DFT results

crystal	space group	case	theory	calculated direct band gap [eV]	measured
ordered In0.5Al0.5P0.5As0.5	R3m, rhombohedral	biaxially strained by -1% in the (0001) plane	DSH	2.170	-
ScKF4	P4/mmm	on the lattice of ScAgF4	HSE	7.840	-
ordered In0.5Ga0.5S0.25Se0.75	Pm, monoclinic	biaxially strained by -1% in the (001) plane	r²SCAN+D3(BJ)	1.312	-
Au3VSSe3	R3m, rhombohedral	-	HSE	1.585	-
zinc monoselenide (ZnSe)	P3m1, trigonal	-	RS-DDH	2.376	ZnSe (zincblende, F-43m): band gap = 2.82 eV (direct)
Rb2HfIBr5	I4mm	+2.25% shear strain between [110] and [001]	GLLB-SC	4.481	-
Ag2HgGeS2Se2	Fmm2, orthorhombic	with the lattice vectors of Ag2HgSnS2Se2	HSE12s	0.865	-
mercuric cyanamide (HgCN2)	P21/c, monoclinic	-	SG4	2.209	-